{"formula": "AlGeV", "sg": "P4/nmm, tetragonal", "xc": "r²SCAN", "Ge 4p electron count per atom (filled states)": 3.1, "normalized first moment of the occupied Ge 4p projected density of states about EF [eV]": -4.20}
{"formula": "CrMo2V3", "sg": "Cmmm, orthorhombic", "xc": "r²SCAN", "V 3d electron count per atom (filled states)": 3.9, "normalized first moment of the occupied V 3d projected density of states about EF [eV]": -1.49, "Mo 4d electron count per atom (filled states)": 5.3, "normalized first moment of the occupied Mo 4d projected density of states about EF [eV]": -2.44, "Cr 3d electron count per atom (filled states)": 5.1, "normalized first moment of the occupied Cr 3d projected density of states about EF [eV]": -1.75}
{"formula": "Mg3Sc4Sn", "sg": "R-3m, rhombohedral", "xc": "r²SCAN", "Sc 3d electron count per atom (filled states)": 2.1, "normalized first moment of the occupied Sc 3d projected density of states about EF [eV]": -1.15, "Sn 5s electron count per atom (filled states)": 1.5, "normalized first moment of the occupied Sn 5s projected density of states about EF [eV]": -7.95, "Sn 5p electron count per atom (filled states)": 3.6, "normalized first moment of the occupied Sn 5p projected density of states about EF [eV]": -2.77}
{"formula": "CoDy2Ga8", "sg": "P4/mmm, tetragonal", "xc": "r²SCAN", "Dy 5d electron count per atom (filled states)": 2.6, "normalized first moment of the occupied Dy 5d projected density of states about EF [eV]": -2.95, "Co 3d electron count per atom (filled states)": 8.0, "normalized first moment of the occupied Co 3d projected density of states about EF [eV]": -1.82, "Ga 4s electron count per atom (filled states)": 1.1, "normalized first moment of the occupied Ga 4s projected density of states about EF [eV]": -6.46}
{"formula": "ScCu2Ge2", "sg": "I4/mmm", "xc": "r²SCAN", "Ge 4p electron count per atom (filled states)": 3.4, "normalized first moment of the occupied Ge 4p projected density of states about EF [eV]": -3.88}
{"formula": "Mo2Pt3Rh4", "sg": "C2/m, monoclinic", "xc": "r²SCAN", "Mo 4d electron count per atom (filled states)": 5.1, "normalized first moment of the occupied Mo 4d projected density of states about EF [eV]": -3.20, "Rh 4d electron count per atom (filled states)": 8.2, "normalized first moment of the occupied Rh 4d projected density of states about EF [eV]": -2.90, "Pt 5d electron count per atom (filled states)": 8.8, "normalized first moment of the occupied Pt 5d projected density of states about EF [eV]": -4.08}
{"formula": "Ag16NSr6", "sg": "Im-3m, cubic", "xc": "r²SCAN", "Ag 4d electron count per atom (filled states)": 9.9, "normalized first moment of the occupied Ag 4d projected density of states about EF [eV]": -4.97, "N 2p electron count per atom (filled states)": 4.8, "normalized first moment of the occupied N 2p projected density of states about EF [eV]": -2.12}
{"formula": "Sr2CeCu2Se5", "sg": "C2/m", "xc": "r²SCAN", "Ce 5d electron count per atom (filled states)": 2.2, "Ce 4f electron count per atom (filled states)": 1.1, "barycentre of the filled part of the Ce 4f band referenced to the valence band edge Ev [eV]": -1.06, "Cu 3d electron count per atom (filled states)": 9.7, "barycentre of the filled part of the Cu 3d band referenced to the valence band edge Ev [eV]": -2.02, "Se 4p electron count per atom (filled states)": 4.9}
{"formula": "As3CuGe2", "sg": "Imm2, orthorhombic", "xc": "r²SCAN", "Cu 3d electron count per atom (filled states)": 9.7, "normalized first moment of the occupied Cu 3d projected density of states about EF [eV]": -3.21, "Ge 4s electron count per atom (filled states)": 1.4, "normalized first moment of the occupied Ge 4s projected density of states about EF [eV]": -9.98, "Ge 4p electron count per atom (filled states)": 2.4, "As 4s electron count per atom (filled states)": 1.6}
{"formula": "AuCu6Ga2", "sg": "Immm, orthorhombic", "xc": "r²SCAN", "Ga 4p electron count per atom (filled states)": 2.7, "normalized first moment of the occupied Ga 4p projected density of states about EF [eV]": -3.74}
{"formula": "C6H10S2", "sg": "P2_1/c, monoclinic", "xc": "r²SCAN+rVV10", "C 2p electron count per atom (filled states)": 3.2, "barycentre of the filled part of the C 2p band referenced to the valence band edge Ev [eV]": -4.84, "H 1s electron count per atom (filled states)": 0.7, "barycentre of the filled part of the H 1s band referenced to the valence band edge Ev [eV]": -5.61, "S 3p electron count per atom (filled states)": 4.2, "barycentre of the filled part of the S 3p band referenced to the valence band edge Ev [eV]": -2.65}
{"formula": "Co2InTi", "sg": "Fm-3m, cubic", "xc": "r²SCAN", "Co 3d electron count per atom (filled states)": 7.8, "normalized first moment of the occupied Co 3d projected density of states about EF [eV]": -2.29, "Ti 3d electron count per atom (filled states)": 2.9, "normalized first moment of the occupied Ti 3d projected density of states about EF [eV]": -2.17, "In 5s electron count per atom (filled states)": 1.2, "normalized first moment of the occupied In 5s projected density of states about EF [eV]": -7.03}